First-principles data

With DFT-r2SCAN, we obtain for CoFeHfSn in F$\bar{4}$3m, cubic a reflection dip wavelength λ$_{dip}$ of 670 nm and a dip reflectance of 41 %.